monoclinic HfO2, C–vacancy defect pair (C_O–V_O), O sites with 4 Hf ligands, mean bond length 2.20 Å, and 3 Hf ligands, mean bond length 2.08 Å, net spin moment 0 μB when the charge is +2 and 1 μB when it is +1, metastable geometry at charge +1 | DD-r²SCAN (remark: it has rearranged away from the named sites; one charge is never the lowest (negative U); one vibration describes it poorly; from an extrapolated curve; such barriers missed their lab check, and real ones can be far lower) | classical capture barrier from the configuration-coordinate curves (electron capture at charge +2): 0.11 eV